Computed values

the reaction CHC(O)CHCO* + O* → CC(O)CHCO* + OH* on Ru(10-11) by optB88-vdW//rev-vdW-DF2 (remark: the same calculation in rev-vdW-DF2 missed its lab check) -> energy barrier measured from the isolated adsorbed reactants 1.57 eV